Simulation summary

compound, symmetry, case, method, nearest-neighbor Co–As distance (4 As atoms) [Å], k_stretch(Co–As) for the 4 nearest As atoms [eV/Å²]
zinc-blende GaAs, F-43m, "Co on Ga's site, charge -1, 3 unpaired electrons", r²SCAN, 2.38, 5.7
zinc-blende AlAs, F-43m, "Co on Al's site, charge -1, 3 unpaired electrons", HSE06, 2.44, 5.1